Relaxed structures from a DFT study of one F atom on free-standing monolayer h-BN with a single N vacancy; the relaxed defect's two sides differ

They can include metastable forms, forms that only their symmetry keeps from distorting, and reference structures, such as a clean host or a free molecule. Many lattices were held, and may come from another functional. Learned potentials proposed many of the starting structures, and made any amorphous part.

A sheet (36 B, 1 F and 35 N atoms), relaxed in r2SCAN+rVV10:
72
Lattice="14.9898 0 0 -7.4949 12.9816 0 0 0 14" pbc="T T F"
B -3.723 9.357 5.947
N -3.711 10.796 5.925
B -4.947 11.51 5.935
B -2.471 11.527 5.947
B 1.179 0.529 6.035
B 3.742 0.7 5.974
B 6.243 0.717 5.989
N 3.721 2.136 6.011
N 6.229 2.161 6.003
B 4.973 2.875 6.014
B 7.477 2.89 6.032
N 4.982 4.32 6.035
N 7.479 4.336 6.027
B 6.231 5.057 6.029
B 8.73 5.061 6.03
N -3.746 6.49 6.009
N 6.244 6.507 6.034
N 8.737 6.506 6
B -2.486 7.196 6.011
B 7.491 7.237 6.012
B 9.995 7.216 5.986
N -2.477 8.637 5.972
N 0.022 8.641 6.026
N -4.985 8.657 5.957
N 7.505 8.69 6.01
B -1.226 9.362 5.988
B 8.759 9.39 5.973
N -6.213 10.834 5.957
N -1.224 10.806 5.972
B 0.02 11.536 6.013
B 7.626 11.696 6.035
N -4.995 12.944 5.957
N -2.495 12.969 5.959
N 0 12.98 6.011
N 9.986 0.009 6.142
B 8.737 0.727 6.073
N 1.174 2.021 6.129
N 8.726 2.171 6.076
B 2.442 2.804 6.073
B 9.971 2.897 6.14
N 2.474 4.271 6.09
N 9.977 4.338 6.076
N 12.479 4.328 6.139
B -1.248 5.026 6.128
B 1.24 5.013 6.105
B 3.728 5.027 6.064
B 11.233 5.051 6.07
N -1.238 6.47 6.058
N 1.258 6.467 6.074
N 3.753 6.487 6.071
B 0.013 7.194 6.052
B 2.507 7.207 6.072
B 5.005 7.239 6.063
N 2.523 8.658 6.075
N 5.033 8.703 6.088
B 1.271 9.372 6.054
B 3.773 9.401 6.106
B 6.288 9.464 6.072
N 1.272 10.818 6.061
N 6.331 10.954 6.13
B 2.518 11.549 6.132
N -0.007 4.281 6.165
N 3.784 10.846 6.17
B 11.215 0.739 6.309
N 11.212 2.181 6.282
B -0.031 2.828 6.292
B 12.462 2.899 6.307
B 5.03 11.594 6.296
N 12.45 0.029 6.539
N 13.694 2.185 6.538
B 13.552 0.831 7.001
F 14.271 0.416 8.075
